When Al on Si's site next to F on C's site in 4H-SiC in P63mc (4H polytype, charge +1, spin 1/2, on the hexagonal site of Si and the quasi-cubic site of C, about Cs symmetry, nucleus: F with 1 Si at 1.77 Å and 1 Al at 1.95 Å, part of the defect, 2.48 Å from the atom with the most spin) is calculated with r2SCAN on HSE06 geometries (remark: this charge is never the stable one), the net spin on the atom (in its Voronoi cell) is 0.121 electrons.